Calculations on monoclinic MgGa2Al6 in C2/m with r²SCAN yield a volume-normalised absorption cross-section of a small spherical particle in water over 400–700 nm of 2.8 μm²/μm³ and a volume-normalised absorption cross-section of a small spherical particle in water over 700–1350 nm of 0.97 μm²/μm³. With r²SCAN+rVV10, we obtain for monoclinic La6SbSe5 in C2/m a volume-normalised absorption cross-section of a small spherical particle in water over 400–700 nm of 18 μm²/μm³ and a volume-normalised absorption cross-section of a small spherical particle in water over 700–1350 nm of 27 μm²/μm³.